Task: estimate the PET-MAD-S 1.6 (machine-learned potential) result for a (110)-oriented Mg$_2$NbPd$_3$ surface (P4/mmm) (slab thickness = 8.2 Å).
Answer: specific surface energy 1.57 J m⁻²

Q: What does r²SCAN+rVV10 give for a (11$\bar{2}$0)-oriented CoH$_6$LiNa$_2$ surface (P$\bar{3}$m1) (slab thickness = 10.0 Å)?
A: The specific surface energy is 0.53 J m⁻².

Q: What does MS-B86bl give for the (0001) surface of MoPd2 (R-3m) (6.7 Å film)?
A: The specific surface energy is 1.12 J m⁻².

Q: What does optPBE-vdW give for a (110)-oriented Cr$_5$W surface (C2/m) (slab thickness = 11.0 Å) (remark: doubtful: it includes the strain energy of another functional's geometry)?
A: The specific surface energy is 3.46 J m⁻².

Q: What does HSE06 give for the rhombohedral KCd2Zn2As3 (11-20) surface (R-3m) (8.4 Å thin film)?
A: The specific surface energy is 0.42 J m⁻².

Q: What does r2SCAN give for a (110)-oriented AlCr$_4$ surface (I4/m) (slab thickness = 9.0 Å) (remark: doubtful: it includes the strain energy of another functional's geometry)?
A: The specific surface energy is 3.71 J m⁻².

Task: estimate the MS0 result for a (010)-oriented Cs$_2$F$_4$O$_2$W surface (C2/m) (slab thickness = 12.3 Å) (remark: doubtful: it includes the strain energy of another functional's geometry).
Answer: specific surface energy 0.21 J m⁻²

Q: What does EAM (force field) give for a (11$\bar{2}$0)-oriented Fe$_5$Pt surface (R$\bar{3}$m) (slab thickness = 3.9 Å) (remark: not the ground state)?
A: The specific surface energy is 1.03 J m⁻².

Task: estimate the rev-vdW-DF2 result for a (010)-oriented As$_4$In$_2$Sr$_3$ surface (C2/m) (slab thickness = 8.7 Å) (remark: doubtful: it includes the strain energy of another functional's geometry).
Answer: specific surface energy 0.78 J m⁻²

Task: estimate the r2SCAN result for a (11$\bar{2}$0)-oriented AgScTe$_2$ surface (R3m) (slab thickness = 6.3 Å).
Answer: specific surface energy 0.42 J m⁻²

Task: estimate the HSE06 result for a (10$\bar{1}$0)-oriented CsH surface (P6$_3$/mmc) (slab thickness = 18.6 Å).
Answer: specific surface energy 0.16 J m⁻²

Task: estimate the HSE06 result for a (10$\bar{1}$0)-oriented AlIn$_2$La$_6$ surface (P$\bar{6}$2m) (slab thickness = 21.9 Å) (remark: doubtful: it includes the strain energy of another functional's geometry).
Answer: specific surface energy 0.87 J m⁻²

Task: estimate the PBEsol result for the (100) surface of ZrPd2Al5 (I4/mmm) (8.2 Å film).
Answer: specific surface energy 1.76 J m⁻²

Task: estimate the HSE06 result for a (110)-oriented As$_2$Cs$_2$Ga$_2$O surface (C2/m) (slab thickness = 3.8 Å).
Answer: specific surface energy 0.23 J m⁻²

Task: estimate the PET-MAD-S 1.6+D3(BJ) (machine-learned potential) result for a (100)-oriented FSe$_2$SrY surface (P4/nmm) (slab thickness = 8.1 Å).
Answer: specific surface energy 0.84 J m⁻²

Q: What does rVV10 give for a (110)-oriented C$_4$CaO$_4$ surface (I4$_1$/amd) (slab thickness = 9.7 Å) (remark: doubtful: it includes the strain energy of another functional's geometry)?
A: The specific surface energy is 0.52 J m⁻².

Q: What does HSE06 give for a (0001)-oriented Al$_4$Co$_2$Ir surface (R$\bar{3}$m) (slab thickness = 6.5 Å) (remark: doubtful: it includes the strain energy of another functional's geometry)?
A: The specific surface energy is 1.96 J m⁻².

Task: estimate the PET-OMat-S (machine-learned potential) result for the (11-20) surface of La2PdNiSb2 (P-6m2) (6.7 Å film).
Answer: specific surface energy 1.01 J m⁻²

Task: estimate the WC result for the (110) surface of Zr2Ru3PdSi3 (Amm2) (7.1 Å film) (remark: doubtful: it includes the strain energy of another functional's geometry).
Answer: specific surface energy 2.31 J m⁻²

Task: estimate the PBEsol result for a (11$\bar{2}$0)-oriented Al$_2$As$_5$BGa$_2$ surface (R3m) (slab thickness = 7.8 Å).
Answer: specific surface energy 0.62 J m⁻²

Task: estimate the r2SCAN result for a (11$\bar{2}$0)-oriented B$_3$Ir surface (P6$_3$/mmc) (slab thickness = 4.4 Å).
Answer: specific surface energy 2.09 J m⁻²

Task: estimate the PBEsol result for a (10$\bar{1}$0)-oriented AlGa$_2$Rh$_4$Y surface (R$\bar{3}$m) (slab thickness = 3.7 Å).
Answer: specific surface energy 1.93 J m⁻²

Task: estimate the r²SCAN+SOC result for the (11-20) surface of Hf2ZrC2N (P3m1) (9.8 Å film) (remark: doubtful: it includes the strain energy of another functional's geometry).
Answer: specific surface energy 3.54 J m⁻²

Task: estimate the HSE06 result for the (100) surface of BeZn3Te4 (I-42m) (6.0 Å film).
Answer: specific surface energy 0.82 J m⁻²